Simulation summary

r²SCAN gives Ba8NiAu2Zn (#10) a spontaneous magnetization of 0.006 T and an electron spin polarisation at εF of 3 %. r²SCAN+rVV10 gives Tl2CrNpSe4 (#10) a spontaneous magnetization of 0.38 T and an electron spin polarisation at εF of 100 %. r²SCAN predicts that MnPt5Ag2 (I4/mmm) has a spontaneous magnetization of 0.50 T and an electron spin polarisation at εF of -12 %. r²SCAN+rVV10 gives Pu3Br3Cl4 (#220) a spontaneous magnetization of 0.73 T and an electron spin polarisation at εF of 100 %.